Simulation summary

compound  system  functional  remark  result
O vacancy near the amorphous HfO₂/amorphous In₃GaZn₂O₈ interface  1.7 Å deep in the a-In₃GaZn₂O₈ layer measured from interface 1, bonded to 1 Ga, 2 In and 1 Zn  r2SCAN  one site in one model; the glass itself may hold the carrier; a nearby site is lower; a lower state of another sort isn't counted; a lower structure may be missing; the same calculation in HSE06 missed its lab check  thermodynamic transition level ε(+2/0) relative to the valence band maximum of amorphous In₃GaZn₂O₈ 0.93 eV
O vacancy near the amorphous Al₂O₃/amorphous In₃GaZn₂O₈ interface  within a-Al₂O₃, 3.2 Å beyond interface 2, first shell of 3 Al  HISS  one site in one model; one charge is only metastable; a nearby site is lower; a lower state of another sort isn't counted; not converged with the cell's size; a lower structure may be missing; the same calculation in HSE06 missed its lab check  thermodynamic transition level ε(+2/+1) relative to the valence band maximum of amorphous In₃GaZn₂O₈ 4.79 eV; thermodynamic transition level ε(+2/0) relative to the valence band maximum of amorphous In₃GaZn₂O₈ 4.08 eV